Calculated properties

Within HSE06, hexagonal KHBr2(11-20) surface [P63/mmc] (12.8 Å thick layer) is found to have an IP of 7.09 eV. monoclinic CdPb4Se2STe2 [Cm] was studied in HSE06, where its ΔE_f equals -0.51 eV atom⁻¹. Within HSE06, tetragonal NiFeZrSi2(100) surface [I-4m2] (5.6 Å thick layer) is found to have a theoretical energy band gap of 0.00 eV. The neutral manganese vacancy in hexagonal Mn3Ti2Si [P63/mmc] (relative to the pure elements, supercell of 36 atoms) was studied in HSE06 (remark: doubtful: it includes the strain energy of another functional's geometry), where its formation energy E_f equals 0.64 eV. Within r²SCAN, orthorhombic ordered GaP0.5Sb0.5 [Pmn21] is found to have a ΔE_f of -0.29 eV atom⁻¹. Within r2SCAN+SOC, a neutral Zn interstitial in BaZnGa [Pnma] (24-atom cell) is found to have a density of states within about 0.4 eV of the Fermi energy of 0.514 states/eV per atom. orthorhombic Sc3Se2S(001) surface [Immm] (11.4 Å thick layer) was studied in LDA, where its density of states within about 0.2 eV of the Fermi energy equals 0.524 states/eV per atom. Within TM, MgIrLi2 [Fmmm] is found to have an atomic volume of 14.1 A^3/atom.